GaPOS3 (P1), point defect Cl_O, 16.7% Cl doping; r2SCAN; net spin moment of the cell 1 μB; largest spin moment on one atom 0.256 μB
Zn7S6Te (R3m), neutral point defect Te_Zn (site 2 of 7), calculated in a cell of 42 atoms; PBEsol (remark: doubtful); net spin moment of the cell 0.162 μB; largest spin moment on one atom 0.041 μB
Hf2TiSnS8 (P3m1), neutral point defect V_S (site 8 of 8), calculated in a cell of 36 atoms; r2SCAN+D3(BJ) (remark: doubtful: the moment doesn't fit the electron count, so bands are partly filled on this k-mesh); net spin moment of the cell 0.998 μB; largest spin moment on one atom 0.119 μB
InAl5P6 (C222), neutral point defect V_P (next to 4 Al), calculated in a cell of 24 atoms; PBEsol; net spin moment of the cell 0.999 μB; largest spin moment on one atom 0.057 μB
As2S5 (C2/c), point defect Sn_As, 1/8 substitution; r2SCAN+D3(BJ); net spin moment of the cell 1 μB; largest spin moment on one atom 0.226 μB
MnVP2O8F2 (P-1), neutral point defect v_O (site 2 of 4), calculated in a cell of 28 atoms; r2SCAN+rVV10; net spin moment of the cell 10 μB; largest spin moment on one atom 3.413 μB
ordered W0.75Mo0.25S1.25Te0.75 (Pm), neutral point defect V_S (site 2 of 5), calculated in a cell of 24 atoms; LDA; net spin moment of the cell 0.056 μB; largest spin moment on one atom 0.019 μB
MnTe2S6 (C2/m), neutral F interstitial, 27-atom cell; BEEF-vdW; net spin moment of the cell 10 μB; largest spin moment on one atom 3.533 μB
Na2Te2O7 (Imma), point defect N_O (3-fold site), 1/28 substitution; r2SCAN; net spin moment of the cell 1 μB; largest spin moment on one atom 0.692 μB
NaCaIrH6 (F-43m), neutral point defect V_Ir, calculated in a cell of 72 atoms; AM05 (remark: doubtful: the moment doesn't fit the electron count, so bands are partly filled on this k-mesh); net spin moment of the cell 0.851 μB; largest spin moment on one atom 0.021 μB
SrTa2V2O11 (Cm), point defect Re_Ta (site 2 of 2), 1/4 substitution; PBEsol (remark: doubtful: the moment doesn't fit the electron count, so bands are partly filled on this k-mesh); net spin moment of the cell 1.5 μB; largest spin moment on one atom 0.548 μB
In6AlP6As (R3m), neutral point defect V_P (site 2 of 6), calculated in a cell of 42 atoms; r2SCAN+D3(BJ) (remark: doubtful); net spin moment of the cell 0.333 μB; largest spin moment on one atom 0.035 μB
BaFeTeO6 (P312), neutral point defect Te_i, calculated in a cell of 27 atoms; r2SCAN (remark: doubtful); net spin moment of the cell 14 μB; largest spin moment on one atom 3.946 μB
BiFeAl2O6 (R3), neutral Al vacancy (site 2 of 2), 40-atom cell; r2SCAN (remark: not the ground state); net spin moment of the cell 17 μB; largest spin moment on one atom 4.007 μB
MnS2 (Pm), neutral S vacancy (site 2 of 4), 24-atom cell; LDA (remark: doubtful: a label or description may not fit the structure that was computed); net spin moment of the cell 1.579 μB; largest spin moment on one atom 2.732 μB
HCrO2 (Cc), neutral point defect V_Cr, calculated in a cell of 32 atoms; optB86b-vdW+U (remark: doubtful: the moment doesn't fit the electron count, so bands are partly filled on this k-mesh); net spin moment of the cell 1.836 μB; largest spin moment on one atom 2.892 μB